Computed values

Formula & Case & Theory & Atomic volume [Å3/atom] \\
\hline
CuAu-ordered GaAs$_{0.5}$P$_{0.5}$ & (1,1) superlattice & PBEsol+D3(BJ) & 21.2 \\